DFT results

Compound & Symmetry & System & Functional & Remark & Result \\
\hline
Ta2W5 intermetallic & No. 12 & biaxially strained by +3% in the (001) plane & optB88-vdW & - & mean density of states in a window of roughly ±0.2 eV centred on EF 0.442 states/eV per atom \\
Fe3Ni intermetallic & No. 223 & - & PBEsol & doubtful & mean density of states in a window of roughly ±0.2 eV centred on EF 1.082 states/eV per atom; spin polarisation of the electronic states near the Fermi level -57.45 % \\
γ-CuTi-type AgTi & - & - & PBEsol & - & mean density of states in a window of roughly ±0.2 eV centred on EF 0.571 states/eV per atom; Voigt–Reuss–Hill shear modulus 47.07 GPa; polycrystalline Young's modulus (Hill) 125.1 GPa; C11 217.9 GPa; C12 47.71 GPa; C13 100.7 GPa \\
Zr2GeC MAX phase & No. 194 & (0001)-plane biaxial strain: +2.25%, cell clamped out of plane & r2SCAN & - & mean density of states in a window of roughly ±0.2 eV centred on EF 0.386 states/eV per atom; strain energy 17.28 meV per atom; average in-plane normal stress (+ tensile, − compressive) 7.134 GPa \\
FeCo2Ni2 & R3m & -0.75% biaxial strain in the (0001) plane & PBEsol & - & mean density of states in a window of roughly ±0.2 eV centred on EF 1.157 states/eV per atom; spin polarisation of the electronic states near the Fermi level -57.26 %; largest local spin magnetic moment μ_spin 2.176 μB; strain energy 1.380 meV per atom; average in-plane normal stress (+ tensile, − compressive) -3.380 GPa \\
CaCoPd2Ga4 intermetallic & No. 166 & - & PBEsol & - & mean density of states in a window of roughly ±0.2 eV centred on EF 0.489 states/eV per atom; spin polarisation of the electronic states near the Fermi level -11.96 %; largest local spin magnetic moment μ_spin 0.461 μB \\
NbWMo intermetallic & No. 12 & pressure: 4 GPa & PBEsol & doubtful: the average over energy may be far from the value at the Fermi level itself, and can even change the other way & mean density of states in a window of roughly ±0.2 eV centred on EF 0.479 states/eV per atom \\
molybdenum aluminum ruthenium nitride Mo4AlRuN2 & No. 187 & uniaxial [11-20] strain of -1.5% & PBEsol & - & mean density of states in a window of roughly ±0.2 eV centred on EF 0.620 states/eV per atom; strain energy 2.015 meV per atom; longitudinal stress in uniaxial tension (+) or compression (−) -3.878 GPa \\
GdCuSi & P63/mmc & -3% biaxial strain in the (10-10) plane & LDA+U+SOC & - & mean density of states in a window of roughly ±0.2 eV centred on EF 0.374 states/eV per atom; largest local spin magnetic moment μ_spin 6.871 μB; max. abs. orbital moment on a single atom 0.008 μB \\
Ti3Zr3VBi2 intermetallic & No. 189 & - & PBEsol & - & mean density of states in a window of roughly ±0.2 eV centred on EF 0.974 states/eV per atom \\
Ag7Cu intermetallic & No. 69 & - & LDA (VWN) & - & mean density of states in a window of roughly ±0.2 eV centred on EF 0.274 states/eV per atom \\
YSn2 & Cmcm & - & PBEsol & - & mean density of states in a window of roughly ±0.2 eV centred on EF 0.434 states/eV per atom \\
NiGeOS & No. 129 & - & r2SCAN & - & mean density of states in a window of roughly ±0.2 eV centred on EF 0.476 states/eV per atom \\
Co5Ni3 & Cmmm & - & LDA & - & mean density of states in a window of roughly ±0.2 eV centred on EF 1.149 states/eV per atom; spin polarisation of the electronic states near the Fermi level -70.05 %; largest local spin magnetic moment μ_spin 1.589 μB \\
NbTiGe2Si2 & No. 5 & - & PBEsol & - & mean density of states in a window of roughly ±0.2 eV centred on EF 0.285 states/eV per atom \\
molybdenum cobalt silicide MoCo3Si2 & No. 123 & - & LDA & - & mean density of states in a window of roughly ±0.2 eV centred on EF 1.028 states/eV per atom; largest local spin magnetic moment μ_spin 0.000 μB \\